Calculated properties

monoclinic InSc2Rb3S6 (C2/m); r2SCAN+rVV10; electron effective mass along a: 0.59 m_0; effective electron mass in the b direction: 0.59 m_0
monoclinic SnSrS2 (Cm); r2SCAN+rVV10; effective electron mass in the b direction: 0.11 m_0; effective mass of conduction electrons along a direction inclined 5° to the reciprocal lattice vector a*: 0.21 m_0; effective electron mass at 5° to the c direction: 0.77 m_0
orthorhombic Ca2TlNaO4 (Imma); DFT-r2SCAN; electron effective mass along the c axis: 0.29 m_0; electron effective mass along a: 0.38 m_0; effective electron mass in the b direction: 0.41 m_0
monoclinic NbTl2CsF8 (P2/m); DFT-r2SCAN; effective electron mass in the b direction: 22 m_0; effective mass mn* for electrons 3° away from the a axis: 24 m_0; electron effective mass at 3° from the normal to the ab plane: 37 m_0
orthorhombic ScAgSrSe3 (Pnma); DFT-r2SCAN; effective electron mass in the b direction: 0.46 m_0; electron effective mass along a: 2.0 m_0; electron effective mass along the c axis: 7.2 m_0
monoclinic InScLa2O6 (P21/c); DFT-r2SCAN; effective electron mass in the b direction: 1.7 m_0; effective electron mass at 6° to the c direction: 2.3 m_0; effective mass of conduction electrons along a direction inclined 6° to the reciprocal lattice vector a*: 4.9 m_0
teschemacherite (NH4HCO3); r2SCAN+rVV10; electron effective mass along the c axis: 0.58 m_0; effective electron mass in the b direction: 0.60 m_0; electron effective mass along a: 0.86 m_0
triclinic C19H14IN (P-1); r2SCAN+rVV10; effective electron mass at 10° to the c direction: 4.7 m_0; electron effective mass at 18° from the normal to the ac plane: 15 m_0
rhombohedral bismuth nickel manganese oxide (R3); r2SCAN+U; in-plane (ab) electron effective mass: 0.69 m_0; electron effective mass along the c axis: 0.72 m_0
tetragonal Bi2Yb2KCs (P4mm); r2SCAN+rVV10; in-plane (ab) electron effective mass: 0.59 m_0; electron effective mass along the c axis: 0.54 m_0
monoclinic C3H3O3F4 (C2/c); r2SCAN+rVV10; effective mass of conduction electrons along a direction inclined 5° to the reciprocal lattice vector a*: 2.4 m_0; effective electron mass at 5° to the c direction: 9.8 m_0; effective electron mass in the b direction: 9.9 m_0
FrEuCl3 (I4/mcm); r2SCAN+rVV10; in-plane (ab) electron effective mass: 0.37 m_0; electron effective mass along the c axis: 0.38 m_0
hexagonal CrTlLiO4 (P63); DFT-r2SCAN; in-plane (ab) electron effective mass: 4.2 m_0; electron effective mass along the c axis: 3.4 m_0
tetragonal Sr2Ra2Sb2O (I4/mmm); r2SCAN+rVV10; in-plane (ab) electron effective mass: 0.18 m_0; electron effective mass along the c axis: 0.95 m_0
NaY(CO3)2 (C2/c); DFT-r2SCAN; effective electron mass in the b direction: 1.0 m_0; electron effective mass at 19° from the normal to the ab plane: 1.1 m_0; effective mass mn* for electrons 19° away from the a axis: 1.7 m_0
monoclinic TiCu3O4 (P2/m); r2SCAN+U; effective mass mn* for electrons 29° away from the a axis: 2.5 m_0; effective electron mass in the b direction: 2.6 m_0; electron effective mass at 29° from the normal to the ab plane: 5.8 m_0
BeAl2S4 (I-42m); DFT-r2SCAN; in-plane (ab) electron effective mass: 0.35 m_0; electron effective mass along the c axis: 0.65 m_0
monoclinic Ag2K3CsSb2 (Pm); r2SCAN+rVV10; effective electron mass in the b direction: 0.21 m_0; electron effective mass along [10−1]: 0.57 m_0; effective mass mn* for electrons 8° away from [101]: 0.63 m_0
tetragonal MoWCu2Sr4O12 (P4/m); DFT-r2SCAN; in-plane (ab) electron effective mass: 1.0 m_0
Tl2NbO3F (I4mm); r2SCAN+rVV10; in-plane (ab) electron effective mass: 0.33 m_0
monoclinic CoSrSbO5 (C2/c); r2SCAN+U; effective mass mn* for electrons 6° away from the a axis: 12 m_0; effective electron mass in the b direction: 12 m_0; electron effective mass at 6° from the normal to the ab plane: 27 m_0
triclinic Fe2Rb3I8 (P1); r2SCAN+U+rVV10; electron effective mass along [1−10]: 1.9 m_0; electron effective mass along [110]: 13 m_0
rhombohedral NbLiBr6 (R-3); r2SCAN+rVV10; in-plane (ab) electron effective mass: 1.3 m_0; electron effective mass along the c axis: 3.2 m_0
monoclinic ScCeRb2S4 (P2/m); r2SCAN+rVV10; effective electron mass in the b direction: 0.63 m_0; effective mass of conduction electrons along a direction inclined 3° to the reciprocal lattice vector a*: 0.79 m_0; effective electron mass at 3° to the c direction: 1.0 m_0